DFT results

According to vdW-DF-cx, Ca<sub>2</sub>LaN<sub>2</sub> in R-3m, rhombohedral has a ΔH<sub>f</sub> of -1.10 eV per atom.

According to r2SCAN, Tb<sub>2</sub>InGe<sub>2</sub> in P4/mbm, tetragonal has a ΔH<sub>f</sub> of -0.83 eV per atom.

At the r2SCAN+U level, UWO<sub>6</sub> in P2<sub>1</sub>/c, monoclinic shows a ΔH<sub>f</sub> of -2.76 eV per atom.

According to HSE06, Sr2AuP in Fm-3m has a ΔH<sub>f</sub> of -0.92 eV per atom.

At the r2SCAN+rVV10 level, Cs3SnPTe2 in P21/c shows a ΔH<sub>f</sub> of -0.89 eV per atom.

At the HSE06 level, SrTeO<sub>3</sub> in C2/c, monoclinic shows a ΔH<sub>f</sub> of -1.95 eV per atom.

According to r2SCAN, Tl<sub>2</sub>AgInSb<sub>2</sub>Te<sub>2</sub>Se<sub>4</sub> in P-3m1, trigonal has a ΔH<sub>f</sub> of -0.37 eV per atom.

According to r2SCAN, Pd<sub>2</sub>GaVO<sub>4</sub> in R-3m, rhombohedral has a ΔH<sub>f</sub> of -1.62 eV per atom.

At the r2SCAN level, HfTi<sub>2</sub> in P6/mmm, hexagonal shows a ΔH<sub>f</sub> of -0.02 eV per atom.

At the r2SCAN level, InNbO<sub>3</sub> in Fd-3m, cubic shows a ΔH<sub>f</sub> of -2.29 eV per atom.

At the PBEsol level, U2Cr2C3 in C2/m shows a ΔH<sub>f</sub> of -0.32 eV per atom.

According to r2SCAN, ZnBe<sub>2</sub>Se<sub>2</sub>S in Imm2, orthorhombic has a ΔH<sub>f</sub> of -0.97 eV per atom.

At the r2SCAN+U level, Ni(BrO<sub>3</sub>)<sub>2</sub> in P2<sub>1</sub>, monoclinic shows a ΔH<sub>f</sub> of -0.19 eV per atom.

According to r2SCAN, LiCaAg<sub>2</sub>SnBi in P-4m2, tetragonal has a ΔH<sub>f</sub> of -0.32 eV per atom.

At the r2SCAN level, ScCoSb in F-43m, cubic shows a ΔH<sub>f</sub> of -0.62 eV per atom.

According to r2SCAN+rVV10, MgCdBiSb<sub>3</sub> in P1, triclinic has a ΔH<sub>f</sub> of -0.10 eV per atom.